Rb2PbCoO4 (rubidium lead cobalt oxide) (space group I-4, #82) was studied in r²SCAN+U, where its NN Co–O separation equals 1.95 Å, its NN Pb–O separation equals 2.10 Å and its NN Rb–O separation equals 2.83 Å.
SrCa5O6 (strontium calcium oxide) (space group C2/m, #12) was studied in r²SCAN, where its NN Ca–O separation equals 2.35 Å and its NN Sr–O separation equals 2.49 Å.
Ge2Hf2Ni4Si2Zr (space group Immm, #71) was studied in r²SCAN, where its NN Ni–Si separation equals 2.35 Å, its NN Ni–Ge separation equals 2.40 Å, its NN Hf–Ni separation equals 2.73 Å and its NN Zr–Si separation equals 2.73 Å.
Within r²SCAN+rVV10, NiV2Te6 (nickel vanadium telluride) (space group C2/m, #12) is found to have a NN Ni–Te separation of 2.47 Å and a NN V–Te separation of 2.71 Å.
Within r²SCAN, Nb6Zn6N (niobium zinc nitride) (space group Fd-3m, #227) is found to have a NN Nb–N separation of 2.19 Å and a nearest-neighbour spacing d(Zn–Zn) of 2.48 Å.
Within r²SCAN, Sc6CoRu5 (space group Immm) is found to have a NN Sc–Ru separation of 2.74 Å and a NN Sc–Co separation of 2.77 Å.
Within r²SCAN, Y3IrSi3 (space group C2/m) is found to have a NN Ir–Si separation of 2.42 Å, a nearest-neighbour spacing d(Si–Si) of 2.54 Å and a NN Y–Si separation of 2.89 Å.
Within r²SCAN, K4(H6TeO6)(P4O12)·2H2O (space group C2/c, #15) is found to have a NN H–O separation of 0.98 Å, a NN P–O separation of 1.48 Å, a NN Te–O separation of 1.92 Å and a NN K–O separation of 2.73 Å.
Within r²SCAN, B2Li3LuO6 (space group P21/c, #14) is found to have a NN B–O separation of 1.37 Å, a NN Li–O separation of 1.89 Å and a NN Lu–O separation of 2.20 Å.
C22H16CoN14S2 (space group P-1) was studied in r²SCAN+rVV10, where its NN C–H separation equals 1.08 Å, its NN C–N separation equals 1.17 Å, its nearest-neighbour spacing d(C–C) equals 1.39 Å, its NN C–S separation equals 1.63 Å and its NN Co–N separation equals 2.05 Å.
Within r²SCAN+rVV10, Cs5RbH6 (cesium rubidium hydride) (space group C2/m, #12) is found to have a NN Rb–H separation of 3.02 Å and a NN Cs–H separation of 3.11 Å.
the Sc-V-Al compound Sc2VAl3 (space group R-3m, #166) was studied in r²SCAN, where its NN V–Al separation equals 2.67 Å and its NN Sc–Al separation equals 3.10 Å.
Within r²SCAN+U, Ba3Mn2TaO9 (barium manganese tantalum oxide) (space group C2/m, #12) is found to have a NN Mn–O separation of 1.94 Å, a NN Ta–O separation of 1.97 Å and a NN Ba–O separation of 2.75 Å.
LaPdAgSn2 (space group I-4m2) was studied in r²SCAN, where its NN Ag–Sn separation equals 2.70 Å, its NN Pd–Sn separation equals 2.70 Å and its NN La–Sn separation equals 3.55 Å.
Within r²SCAN, the Ta-Fe-Pd compound Ta2FePd (space group P4/mmm, #123) is found to have a NN Ta–Fe separation of 2.62 Å and a NN Ta–Pd separation of 2.87 Å.
TiTaV4 (space group F-43m) was studied in r²SCAN, where its nearest-neighbour spacing d(V–V) equals 2.51 Å, its NN Ta–V separation equals 2.94 Å and its NN Ti–V separation equals 2.94 Å.
Within r²SCAN, TiCrRhGa (space group F-43m) is found to have a NN Cr–Ga separation of 2.66 Å, a NN Ti–Cr separation of 2.66 Å and a NN Ti–Rh separation of 2.66 Å.
Within r²SCAN+U+rVV10, Cl9GeMn2Rb3 (space group P-3m1, #164) is found to have a NN Mn–Cl separation of 2.51 Å, a NN Ge–Cl separation of 2.61 Å and a NN Rb–Cl separation of 3.59 Å.
Within r²SCAN, Nb2VRu5B2 (niobium vanadium ruthenium boride) (space group P4/mbm, #127) is found to have a NN Ru–B separation of 2.17 Å, a NN V–Ru separation of 2.55 Å and a NN Nb–B separation of 2.63 Å.
the La-Sc-Ir compound LaSc2Ir9 (space group R-3m, #166) was studied in r²SCAN, where its nearest-neighbour spacing d(Ir–Ir) equals 2.60 Å, its NN Sc–Ir separation equals 2.99 Å and its NN La–Ir separation equals 3.04 Å.
Within r²SCAN, MnRuP (manganese ruthenium phosphide) (space group Pnma, #62) is found to have a NN Ru–P separation of 2.29 Å and a NN Mn–P separation of 2.63 Å.
Within r²SCAN, the Ru-Rh-Pt compound RuRh2Pt (space group R-3m, #166) is found to have a NN Ru–Rh separation of 2.64 Å and a nearest-neighbour spacing d(Pt–Pt) of 2.70 Å.
GeLi2MgO4 (space group Pmn21, #31) was studied in r²SCAN, where its NN Ge–O separation equals 1.76 Å, its NN Li–O separation equals 1.94 Å and its NN Mg–O separation equals 1.97 Å.
Within r²SCAN+U, Pb2MnPuO6 (lead manganese plutonium oxide) (space group C2/m, #12) is found to have a NN Pu–O separation of 1.90 Å, a NN Mn–O separation of 1.94 Å and a NN Pb–O separation of 2.44 Å.
CoIr2 (space group Cm) was studied in r²SCAN, where its NN Co–Ir separation equals 2.57 Å and its nearest-neighbour spacing d(Ir–Ir) equals 2.62 Å.
Within r²SCAN, Li3BiS3 (lithium bismuth sulfide) (space group R-3, #148) is found to have a NN Li–S separation of 2.45 Å and a NN Bi–S separation of 2.74 Å.
Within r²SCAN+rVV10, SiTe4Zn2 (space group I-42m, #121) is found to have a NN Si–Te separation of 2.53 Å and a NN Zn–Te separation of 2.64 Å.
Within r²SCAN+rVV10, LaPtSb (lanthanum platinum antimonide) (space group P63/mmc, #194) is found to have a NN Pt–Sb separation of 2.64 Å and a NN La–Pt separation of 3.36 Å.
Ca2GaO6Sb (space group P21/c, #14) was studied in r²SCAN, where its NN Sb–O separation equals 1.98 Å, its NN Ga–O separation equals 1.99 Å and its NN Ca–O separation equals 2.33 Å.
Within r²SCAN+rVV10, K2AgSrCl5 (potassium silver strontium chloride) (space group Cmc21, #36) is found to have a NN Ag–Cl separation of 2.49 Å, a NN Sr–Cl separation of 2.85 Å and a NN K–Cl separation of 3.10 Å.
RbPu3F10 (space group Fm-3m) was studied in r²SCAN, where its NN Pu–F separation equals 2.32 Å and its NN Rb–F separation equals 2.89 Å.
Cs3CdH5 (cesium cadmium hydride) (space group I4/mcm, #140) was studied in r²SCAN, where its NN Cd–H separation equals 1.84 Å and its NN Cs–H separation equals 3.08 Å.